DFT results

| formula | symmetry | system | functional | result |
|---|---|---|---|---|
| tetragonal Al2CuAg | I4/mmm, #139 | using the AgCuZn2 cell parameters | r2SCAN | basal-plane ρλ 8.610 10⁻¹⁶ Ω m²; ρλ along the c-axis 7.614 10⁻¹⁶ Ω m² |
| tetragonal ordered HfZn0.5Cd0.5 | P4/mmm, #123 | using the Hf2ZnIn cell parameters | PBEsol | basal-plane ρλ 6.989 10⁻¹⁶ Ω m² |
| tetragonal Al4CuTi | I4/mmm, #139 | - | PBEsol | basal-plane ρλ 14.40 10⁻¹⁶ Ω m²; ρλ along the c-axis 7.434 10⁻¹⁶ Ω m²; νH 0.273 |
| tetragonal NiIrSi | P42/mmc, #131 | - | PBEsol | basal-plane ρλ 9.576 10⁻¹⁶ Ω m²; ρλ along the c-axis 12.51 10⁻¹⁶ Ω m²; νH 0.345; polycrystalline longitudinal sound velocity 5.442 km/s; transverse sound velocity vt of the polycrystalline aggregate 2.644 km/s; Debye temperature derived from elastic moduli 372.0 K |